Crystal  Symmetry  Method  Bulk modulus [GPa]
cubic YMg3Pt4Sb4  P-43m, cubic  DFT (PBEsol)  104
cubic Pt7Ag  Fm-3m, cubic  PET-OMat-S (machine-learned potential)  224